Simulation summary

Within r2SCAN+rVV10 with HSE06 band edges, the Al<sub>Ge</sub> defect in Cu<sub>2</sub>MgGeTe<sub>4</sub> in I-42m (at the allowed chemical potentials that minimize its formation energy) is found to have a charge-state 0 formation energy (E<sub>F</sub> at the VB maximum) of 0.50 eV and a charge-state -1 formation energy (E<sub>F</sub> at the VB maximum) of 0.54 eV.
Within HSE06, the (101) surface of Cs2PdI2Br4 in I4/mmm (ending in half a plane of I over I, from the bulk band edges) is found to have an EA of 5.13 eV.
The H<sub>i</sub> defect in hexagonal gallium sesquisulfide (at the allowed chemical potentials that minimize its formation energy) was studied in r2SCAN with HSE06 band edges, where its formation energy with the Fermi level at midgap equals 1.12 eV.
C11H10Cu2I2N2S in P-1 was studied in r2SCAN+rVV10, where its electron affinity of the monolayer equals 2.20 eV, its layer thickness d (between outermost atomic centres) equals 10.70 Å, its bulk interlayer spacing equals 7.84 Å and its closest interlayer contact distance equals 2.33 Å.
Within r²SCAN, the (110) surface of Zn3MnSe4 in I-42m (ending in Zn2Se2 over ZnMnSe2, from the bulk band edges) is found to have an E<sub>vac</sub> − E<sub>VBM</sub> of 5.87 eV.
A (010) slab of chalcocyanite (copper sulphate) (top layer a half layer of Cu, then O) was studied in r²SCAN, where its magnetic moment within the atomic spheres of the uppermost Cu atoms equals 0.59 μ_B.
Li on Cd's site in HgCd3Te4 in P-43m was studied in HSE06, where its E(+/0) - E<sub>VBM</sub> equals 0.03 eV, its E<sub>CBM</sub> - E(+/0) equals 1.09 eV, its E(0/-) - E<sub>VBM</sub> equals 0.04 eV and its E<sub>CBM</sub> - E(0/-) equals 1.08 eV.
A (111) slab of cesium sodium indium fluoride (Cs<sub>2</sub>NaInF<sub>6</sub>) in Fm-3m (top layer a half layer of Na, then CsF<sub>3</sub>) was studied in r²SCAN, where its occupied surface-state level above the bulk VBM equals 0.38 eV and its average surface stress (f<sub>xx</sub> + f<sub>yy</sub>)/2 (positive in tension) equals -0.3 N/m.
Within r²SCAN, a (100) slab of KNOF<sub>2</sub> in Pnma (top layer 2 F, then K, from the bulk band edges) is found to have an E<sub>vac</sub> − E<sub>VBM</sub> of 7.50 eV.
Within HSE06, a (010) slab of Magnéli phase Ti<sub>6</sub>O<sub>11</sub> in P-1 (top layer O, then TiO, from the bulk band edges) is found to have an EA of 3.34 eV.
The (0 0 1) face of LaTiNbIr₂ in I4̄m2, no. 119 (outermost layer half a layer of La, subsurface Ir) was studied in r²SCAN, where its work function φ equals 2.60 eV.
strontium vanadium oxide (SrV<sub>6</sub>O<sub>11</sub>) in Cmcm was studied in r2SCAN+U, where its net magnetization equals 0.37 T and its spin polarization ratio at the Fermi level equals 100 %.
The Ca<sub>Hf</sub>–H<sub>i</sub> center in monoclinic hafnium dioxide was studied in HSE06 (remark: the host may rearrange around Ca_Hf–H_i(+2); shallow levels aren't counted), where its highest stable charge state q<sub>max</sub> equals 2 e.
The (111) surface of VFeSb in F-43m (ending in Sb over Fe) was studied in r²SCAN, where its work function φ equals 4.90 eV.
Within r²SCAN, the (0 0 1) face of CeRu₂B₂ in Fddd, no. 70 (outermost layer Ru, subsurface CeB₂) is found to have a specific surface energy of 2.16 J m-2.
Within r2SCAN+rVV10, a (201) slab of α-arsenic(III) telluride in C2/m (top layer Te, then Te and As, from the bulk band edges) is found to have an E<sub>vac</sub> − E<sub>VBM</sub> of 4.92 eV.
Within r2SCAN+rVV10, a (112) slab of AgIn<sub>3</sub>As<sub>2</sub>S<sub>2</sub> in P-4m2 (top layer S (out of AsS), then In, As (out of AsS) and AgIn, from the bulk band edges) is found to have an EA of 5.52 eV.
B migration by the interstitial mechanism in ZnSe (zinc-blende, charge +3) was studied in RPA+ on HSE06's orbitals (remark: this method missed its lab check), where its migration energy for three-dimensional diffusion equals 1.04 eV.
Within r²SCAN, the (110) surface of Ca2Ge3O8 in C2/m (ending in O over O and CaGe, from the bulk band edges) is found to have an EA of 3.35 eV.
A random solid solution of Mo<sub>x</sub>Cr<sub>1−x</sub>P<sub>4</sub> (x = 0.25) in C2/c was studied in r²SCAN, where its energy of mixing equals 10.6 meV per atom, its enthalpic interaction parameter equals 0.283 eV per shared site, its net magnetic spin moment μ<sub>spin</sub> equals 0.00 μ_B/atom, its volumetric mass density equals 3.96 g/cm^3 and its volume expansion relative to Vegard's rule equals -0.4 %.
Within r2SCAN+rVV10 with HSE06 band edges, the K<sub>Ba</sub> defect in barium scandium telluride (BaSc<sub>2</sub>Te<sub>4</sub>) in Pnma (at the allowed chemical potentials that minimize its formation energy) is found to have a charge-state 0 formation energy (E<sub>F</sub> at the VB maximum) of 0.25 eV and a charge-state -1 formation energy (E<sub>F</sub> at the VB maximum) of 0.27 eV.
Within HSE06, the Ca<sub>Na</sub> defect in tetragonal sodium tetrahydroborate in P4<sub>2</sub>/nmc is found to have an E(+/0) - E<sub>VBM</sub> of 6.59 eV, an E<sub>CBM</sub> - E(+/0) of 1.03 eV, an E(0/-) - E<sub>VBM</sub> of 7.33 eV and an E<sub>CBM</sub> - E(0/-) of 0.29 eV.
Within r2SCAN+rVV10 with HSE06 band edges, the F<sub>Se</sub> defect in silver indium gallium selenide (Ag<sub>2</sub>InGaSe<sub>4</sub>) in I-4 is found to have an E(+/-) - E<sub>VBM</sub> of 0.88 eV and an E<sub>CBM</sub> - E(+/-) of 0.30 eV.
A (001) slab of intermetallic Gd<sub>3</sub>Zn<sub>11</sub> in Immm (top layer Gd, then 2 Zn) was studied in r²SCAN, where its magnetic moment within the atomic spheres of the uppermost Gd atoms equals 7.18 μ_B.